DFT results

HSE run on lanthanum zinc arsenide LaZn3As3 (Pnma, no. 62), v(Zn) defect, Wyckoff 4c, x = 0.43, y = 0.25, z = 0.96 finished: transition level above valence band (0/-1) = 0.00 eV, transition level below conduction band (0/-1) = 0.44 eV, transition level above valence band (-1/-2) = 0.03 eV, transition level below conduction band (-1/-2) = 0.42 eV